DFT results

r²SCAN+rVV10 predicts that orthorhombic BaSr2Cu (Cmcm, no. 63) has a density of 3.65 g/cm³.
r²SCAN+rVV10 gives tetragonal AgGa5Te8 (P-42m, no. 111) an elastic constant (C11) of 55.2 GPa, an elastic constant (C12) of 34.8 GPa, an elastic constant (C13) of 24.4 GPa, an elastic constant (C33) of 47.5 GPa, an elastic constant (C44) of 20.5 GPa and an elastic constant (C66) of 32.7 GPa.
DFT (r2SCAN) predicts that FeSiP6 (C2/m) has an interband ε2 (0.5 eV) of 0.80, an interband ε2 (0.75 eV) of 1.2, an interband ε2 (1 eV) of 2.2, an interband ε2 (1.25 eV) of 3.8, an interband ε2 (1.5 eV) of 4.3 and an interband ε2 (2 eV) of 10.
DFT (r2SCAN) gives monoclinic K2PtIn2O6 (C2/m, no. 12) a calculated least direct gap with spin-orbit coupling of 2.82 eV.
r²SCAN+rVV10 gives LiSr3Bi2H (Pnma) a formation energy of -1.02 eV per atom.
r²SCAN shifted to the HSE06 gap gives monoclinic CuZnSi2O6 (C2/c, no. 15) a refractive index at long wavelengths of 1.69, an electronic permittivity of 2.86, a refractive index at 589 nm of 1.71, a birefringence at long wavelengths of 0.067, a birefringence at 589 nm of 0.070 and a Abbe number of 49.
hybrid DFT (HSE06) predicts that monoclinic Sr2LaInTe4 (P2/m, no. 10) has a calculated band gap of 0.39 eV.
hybrid DFT (HSE06) gives BaAg2RuBr8 (P-1) a calculated band gap of 1.01 eV.